Calculated properties

Calculations on a germanium dopant on an arsenic site (next to 1 As, 2 Ni and 1 Pt) in As4 Ni1 Pt1 (P2<sub>1</sub>/c, monoclinic) (1 of 16 replaced) with GGA-PBE yield a density of states within about 0.4 eV of the Fermi level of 0.245 states/eV per atom.